Calculated properties

transition-state theory on r²SCAN+rVV10 (no better than guessing on published processes) gives the initial uptake of bis(ethylcyclopentadienyl)ruthenium after the inhibitor bis(dimethylamino)dimethylsilane (100 Pa; a full layer wherever it stays) on bare ruthenium(0001) versus amorphous SiO₂, OH coverage 4.1 nm⁻² (p_precursor = 10 Pa) (remark: this method missed its lab check on sticking probabilities; first steps on ideal surfaces, not a film's selectivity; one patch of a glass that a learned potential made; the slab has a lower form; this approach missed its lab check on selectivity; uptake on Ru(0001) is rough; uptake on SiO2 may be too high) a log10 of the uptake rate ratio of Ru(0001) to SiO₂ at 150 °C of 30.6, a log10 of the uptake rate ratio of Ru(0001) to SiO₂ at 250 °C of 25.1 and a log10 of the uptake rate ratio of Ru(0001) to SiO₂ at 350 °C of 21.4.